DFT results

When perovskite BaTiO3 with 4 K for Ba and 4 Ta for Ti in 8 formula units (one quasi-random cell, stress-free, space group Cc) is calculated with r²SCAN+rVV10 (remark: not checked against measurements), the average Ba bond length is 2.816 Å, the shortest Ba bond length is 2.712 Å, the Ba effective coordination number is 11.8, the largest barium shift from the ideal position is 0.12 Å, the average K bond length is 2.839 Å and the shortest K bond length is 2.774 Å. We ran r²SCAN+rVV10 on perovskite BaZrO<sub>3</sub> with 1 La and 1 K for Ba per 8 formula units (lowest-energy config. found, stress = 0, SG P-4m2) (remark: not checked against measurements) and found that its average Ba bond length is 2.914 Å, its shortest Ba bond length is 2.756 Å, its Ba effective coordination number is 11.1, its largest barium shift from the ideal position is 0.04 Å, its average K bond length is 2.984 Å and its shortest K bond length is 2.812 Å.